Calculations on LaYB6C6 (space group R3m) with GGA-PBEsol (remark: doubtful: the cell and its end members may not have kept one structure) yield a mixing energy relative to LaB3C3 and YB3C3 in the R3m structure of 40.99 meV atom⁻¹.